| Crystal | Space group | Functional | Phonon-limited resistivity along the most conductive direction at 300 K, including spin-orbit coupling [μΩ cm] | Maximum-to-minimum directional resistivity ratio including the spin-orbit interaction | Phonon contribution to the resistivity at 77 K (Ziman formula, spin-orbit effects included) [μΩ cm] | Temperature coefficient of the phonon-limited resistivity at 300 K with spin-orbit coupling [% per K] | Drude relaxation time at 300 K with spin-orbit coupling [fs] | Unscreened plasma energy ħω_p (PBEsol, spin-orbit interaction included) [eV] |
|---|---|---|---|---|---|---|---|---|
| Th-Ga compound ThGa2 | P6/mmm, No. 191 | DFT (PBEsol) | 18.34 | 1.69 | 4.00 | 0.35 | 39.1 | 2.43 |
| B2 IrAl | Pm-3m | DFT (PBEsol) | 4.66 | 1 | 0.72 | 0.378 | 65.6 | 4.00 |
| LuScRh2 | Fm-3m | DFT (PBEsol) | 4.01 | 1 | 0.69 | 0.358 | 57.9 | 4.59 |